## AgAc$_{2}$S [Cmcm], (111) slab
r2SCAN+rVV10 results
work function φ: 2.70 eV

## Ti$_{3}$B$_{4}$C$_{2}$ [R-3m], (10-17) slab
DFT (r2SCAN) results
work function φ: 4.59 eV

## Nb$_{4}$Tl$_{5}$Se$_{8}$ [R3m], (0001) slab
r2SCAN+rVV10 results
work function φ: 3.54 eV

## AuPt$_{4}$Fe$_{5}$ [P4/mmm], (001) slab
DFT (r2SCAN) results
work function φ: 4.54 eV

## Hf4CuAu3 [Pmm2], (210) surface
DFT (PBEsol) results
work function φ: 4.00 eV

## SnAlRh$_{2}$ [P4/mmm], (001) slab
DFT (r2SCAN) results
work function φ: 4.08 eV

## HfGa [Cmcm], (001) surface
DFT (PBEsol) results
work function φ: 4.28 eV

## Al2Hf5N3 [R-3m], (01-12) surface
DFT (r2SCAN) results
work function φ: 3.52 eV

## Al$_{2}$Zn [P-3m1], (0001) slab, alternate slab termination
DFT (r2SCAN) results
work function φ: 3.97 eV

## α-Sn [Fd-3m], (110) surface
r2SCAN+rVV10 results
work function φ: 4.45 eV
observed: Sn (γ, hexagonal): work function 4.28 eV (above about 200 C transition, photoelectric)

## PtBi$_{2}$ (platinum dibismuthide) [I4/mmm], (100) slab
r2SCAN+rVV10 results
work function φ: 3.93 eV

## Pd4Pt4Bi [I4/mmm], (301) surface
r2SCAN+rVV10 results
work function φ: 5.21 eV

## In$_{5}$Gd$_{3}$ [Cmcm], (010) slab
DFT (r2SCAN) results
work function φ: 4.04 eV

## ZnFe$_{3}$Ti$_{2}$ [P-3m1], (11-22) slab
DFT (r2SCAN) results
work function φ: 3.64 eV

## Sc6S7 [P-3], (0001) surface
r2SCAN+rVV10 results
work function φ: 4.31 eV

## IrOs$_{3}$Y$_{2}$ [R-3m], (01-15) slab
DFT (r2SCAN) results
work function φ: 4.01 eV

## HfNi2Si2 [I4/mmm], (103) surface, no spin
DFT (r2SCAN) results
work function φ: 4.50 eV

## CoGe$_{2}$ (cobalt digermanide) [I4/mcm], (110) slab
DFT (r2SCAN) results
work function φ: 4.78 eV

## ScNi2 [Fd-3m], (331) surface, no spin
DFT (r2SCAN) results
work function φ: 3.65 eV

## Fe$_{2}$ScTbSi$_{4}$ [P2$_{1}$/m], (211) slab, spin-paired calculation
DFT (r2SCAN) results
work function φ: 4.34 eV

## RhY$_{2}$As$_{2}$ [P6$_{3}$/mmc], (10-13) slab
DFT (r2SCAN) results
work function φ: 3.76 eV

## YLa$_{4}$ON$_{4}$ [C2/m], (31-2) slab
DFT (PBEsol) results
work function φ: 1.60 eV

## Mn$_{2}$W$_{2}$SiB$_{4}$ [Immm], (010) slab
DFT (r2SCAN) results
work function φ: 4.52 eV

## B13C2 [R-3m], (01-15) surface
DFT (r2SCAN) results
work function φ: 5.00 eV